DFT results

compound & symmetry & system & functional & remark & formation enthalpy [eV per atom] & lab value \\
\hline
Ba2Sb2Sn & No. 71 & - & MACE-MPA-0 (machine-learned potential) & - & -0.80 & - \\
Lu2SSe2 & No. 12 & C2/m order & SevenNet-l3i5 (machine-learned potential) & - & -1.91 & - \\
AgF6Ru & No. 163 & - & DFT (PBEsol) & - & -1.59 & - \\
CAsF5N2OTe2 & P21/c & - & r2SCAN+rVV10 & - & -1.09 & - \\
Ge2MnNiSr & No. 22 & F222 order & PET-OMat-S (machine-learned potential) & - & -0.39 & - \\
HfS8VZr2 & No. 21 & - & WC & - & -1.33 & - \\
silver hexafluoroantimonate(V) & No. 225 & - & DFT-LDA & - & -2.14 & - \\
Co5Hf4Y & No. 123 & - & DFT (PBEsol) & - & -0.37 & - \\
uranium diantimonide & No. 129 & - & DFT (r2SCAN) & not the ground state & -0.52 & formation enthalpy -176 kJ/mol (298 K) \\
SeTeW & No. 12 & C2/m order with 55% unlike pairs & rev-vdW-DF2 & - & -0.29 & - \\
GaPt6Ta & No. 123 & - & DFT (PBEsol) & - & -0.63 & - \\
Fe2RhMn3Ni2 & R3m & - & PET-OMat-S (machine-learned potential) & - & 0.05 & - \\
IrMn2O4 & No. 74 & Imma order with 62% unlike pairs & DFT (PBEsol) & not the ground state & -0.95 & - \\
CuNi4Se8 & No. 216 & - & DFT (r2SCAN) & doubtful: the cells may be in different spin or electronic states, so their differences needn't come from the stated change & -0.32 & - \\
Mo13V3 & No. 38 & - & PET-MAD-S 1.6 (machine-learned potential) & - & -0.09 & - \\
C8O4Te2 & Pnnm & - & r2SCAN+D3(BJ) & - & 0.01 & - \\
BeFe2Si & No. 225 & - & DFT (PBEsol) & - & -0.49 & - \\
Ca2CuFe2 & No. 71 & - & DFT (r2SCAN) & not the ground state & 0.28 & - \\
CuAl2-type dichromium boride & - & - & WC & - & -0.40 & - \\
BeZnSi2P4 & Aem2 & - & PET-MAD-S 1.6 (machine-learned potential) & - & -0.39 & - \\
C3H3P7S3 & No. 2 & - & rVV10 & - & 0.13 & - \\
GePd2Si3Ti4 & No. 38 & - & DFT (PBEsol) & - & -0.82 & - \\
Cd3SeTe2 & No. 21 & - & DFT (PBEsol) & - & -0.35 & - \\
Ga2V & No. 180 & - & r2SCAN+rVV10 & - & -0.05 & - \\